- ScZr₁₂Al₃ (No. 123): r2SCAN+rVV10 DOS within ~0.4 eV of EF 0.982 states/eV per atom
- phenacite-type Ge₃N₄, Li_Ge, 1 of 18 replaced: SOGGA (remark: doubtful: it includes the strain energy of another functional's geometry) substitution energy 5.09 eV
- MgLa₂SiO₆ (No. 87): WC volume 11.1 Å³/atom
- La₂Pd₃IrSn₄ (No. 115), Vac_La[0], 30-site supercell, all Δμ = 0 relative to the elemental phases: GGA-PBEsol formation enthalpy 4.11 eV
- Ba₂Pd₄SnSb₃ (No. 21): PBEsol+DMFT largest paramagnetic-state d-shell local moment at long times 0.024 μ_B, largest instantaneous d-electron local moment 0.673 μ_B
- ZrIrP (No. 62): PET-OMat-S (machine-learned potential) (remark: without LO-TO splitting) highest Γ-point phonon frequency 363 cm-1
- Cu₂Ti₃CrS₈ (No. 166), Te_S (next to 1 Cu and 3 Ti), 1 of 16 replaced: GGA-PBEsol (remark: not the ground state) substitution energy 1.66 eV
- KNaTiF6 (P312): HSE theoretical widest DOS gap near the Fermi level EF 7.321 eV, theoretical highest occupied to lowest unoccupied eigenvalue gap 7.321 eV